DFT results

According to r²SCAN+U, the (100) face of bunsenite (NiO) (NiO termination above NiO) has a surface energy of 1.14 J/m2.
According to r²SCAN+U, 2H-AgFeO<sub>2</sub>(10-11) surface (P6<sub>3</sub>/mmc, no. 194) (half a layer of Fe termination above O) has a surface energy of 1.13 J/m2.
At the r²SCAN level, CrSi2-type NbGe<sub>2</sub>(10-10) surface (half a layer of Nb termination above 2 Ge) shows a surface energy of 1.66 J/m2.
According to r²SCAN+rVV10, wurtzite InBi(10-10) surface (InBi termination above InBi) has a surface energy of 0.35 J/m2.
At the r²SCAN level, the (001) surface of LaAu2Si2 (I4/mmm) (ending in half a plane of La over Si) shows a surface energy of 1.47 J/m2.
According to r²SCAN, monoclinic MgP<sub>2</sub>O<sub>6</sub>(110) surface (C2/c, no. 15) (O termination above MgO) has a surface energy of 0.63 J/m2.
According to r²SCAN, rhombohedral Zr<sub>5</sub>C<sub>4</sub>O(10-110) surface (R-3m, no. 166) (Zr<sub>5</sub>C<sub>4</sub>O termination above Zr<sub>5</sub>C<sub>4</sub>O) has a surface energy of 1.63 J/m2.
At the r²SCAN level, tetragonal Li<sub>5</sub>La<sub>5</sub>Si<sub>4</sub>N<sub>12</sub>(100) surface (P-4b2, no. 117) (Si termination above LiN) shows a surface energy of 1.31 J/m2.
At the r²SCAN+U level, tetragonal CrSnGeO<sub>6</sub>(110) surface (P4<sub>2</sub>nm, no. 102) (2 O termination above O) shows a surface energy of 0.95 J/m2.
According to r²SCAN, orthorhombic BaAg<sub>3</sub>Al<sub>2</sub>(100) surface (Cmcm, no. 63) (half a layer of BaAg termination above AgAl) has a surface energy of 0.93 J/m2.
At the r²SCAN level, tetragonal Co<sub>4</sub>Ga<sub>3</sub>Al(110) surface (P4/mmm, no. 123) (Co<sub>4</sub>Ga<sub>3</sub>Al termination above Co<sub>4</sub>Ga<sub>3</sub>Al) shows a surface energy of 1.76 J/m2.
At the r²SCAN level, tetragonal CaCu<sub>2</sub>Si<sub>2</sub>(103) surface (I4/mmm, no. 139) (Cu termination above Si) shows a surface energy of 1.20 J/m2.